According to r²SCAN, an O atom (bonded to 1 In and 3 Zn; 3.53 Å from the defect) at interstitial H (charge +1; as a hydroxyl; nearest metals Zn at 2.1 Å, Zn at 2.4 Å, In at 2.6 Å, In at 2.7 Å and Zn at 2.7 Å) in indium zinc oxide (amorphous, 1 In per 3 Zn) (remark: such values missed their lab check; a learned potential made the glass; includes a lasting rearrangement of the glass; the sign means little, as η is near 1) has a ¹⁷O QCC (C_Q) of 1.56 MHz and an EFG asymmetry parameter η of 0.98.
At the LAK on r2SCAN geometries level, an O atom (bonded to 1 Ga and 3 Zn at 1.84 to 2.49 Å) in In-Ga-Zn oxide (amorphous, 2:1:1 metal atomic ratio) (defect-free, quenched sample 3) (remark: such values missed their lab check; a learned potential made the glass) shows a ¹⁷O QCC (C_Q) of 4.06 MHz.
According to LAK on r2SCAN geometries, an O atom (bonded to 1 In and 3 Zn; to 1 In and 2 Zn without the defect; 3.38 Å from the defect) at interstitial H (charge +1; as a hydroxyl; nearest metals Zn at 2.5 Å, Zn at 2.7 Å, In at 2.7 Å, Zn at 2.7 Å and Ga at 2.8 Å) in amorphous In-Ga-Zn oxide (In:Ga:Zn = 1:3:6) (remark: such values missed their lab check; a learned potential made the glass; includes a lasting rearrangement of the glass) has a ¹⁷O QCC (C_Q) of 2.14 MHz.
According to HSE06 on r2SCAN geometries, an O atom (bonded to 4 In; 3.96 Å from the defect) at an O vacancy (charge +2; the missing O was bonded to 4 In; nearest metals In at 1.9 Å, In at 2.3 Å, In at 2.6 Å, In at 2.8 Å and In at 3.0 Å) in In₂O₃ (amorphous) (remark: such values missed their lab check; a learned potential made the glass) has a ¹⁷O QCC (C_Q) of 1.27 MHz.
According to r²SCAN, an O atom (bonded to 2 In and 1 Ga; 2.90 Å from the defect) at an O vacancy holding one H (charge +1; as H on metal; the missing O was bonded to 1 In, 1 Ga and 2 Zn; nearest metals Ga at 1.7 Å, In at 2.2 Å, Zn at 2.9 Å, Zn at 3.0 Å and Zn at 3.0 Å) in In-Ga-Zn oxide (amorphous, 3:1:2 metal atomic ratio) (remark: such values missed their lab check; a learned potential made the glass; includes a lasting rearrangement of the glass) has a ¹⁷O QCC (C_Q) of 5.65 MHz and an EFG asymmetry parameter η of 0.42.
At the r²SCAN level, an O atom (bonded to 3 In; 3.09 Å from the defect) at an O vacancy holding one H (charge +1; as H on metal; the missing O was bonded to 1 In and 2 Ga; nearest metals Ga at 1.5 Å, Ga at 2.0 Å, In at 2.5 Å, In at 3.2 Å and Ga at 3.6 Å) in amorphous phase of InGaZnO₄ (3 K/ps quench) (remark: such values missed their lab check; a learned potential made the glass; includes a lasting rearrangement of the glass) shows a ¹⁷O QCC (C_Q) of 4.14 MHz and an EFG asymmetry parameter η of 0.24.
According to HSE06 on r2SCAN geometries, an O atom (bonded to 3 In at 2.08 to 2.18 Å) in In-Ga-Zn oxide (amorphous, 2:3:1 metal atomic ratio) (defect-free, quenched sample 1) (remark: such values missed their lab check; a learned potential made the glass) has a ¹⁷O QCC (C_Q) of -4.64 MHz.
According to r²SCAN, an O atom (bonded to 4 In; 3.98 Å from the defect) (the higher in coupling of 2 such) at an O vacancy holding two H (charge +2; as one H on metal and a hydroxyl; the missing O was bonded to 1 In and 2 Ga; nearest metals Ga at 1.7 Å, Ga at 2.2 Å, In at 2.4 Å, In at 3.2 Å and Ga at 3.4 Å) in indium gallium oxide (amorphous, 3 In per 1 Ga) (remark: such values missed their lab check; a learned potential made the glass; includes a lasting rearrangement of the glass) has a ¹⁷O QCC (C_Q) of 2.87 MHz and an EFG asymmetry parameter η of 0.70.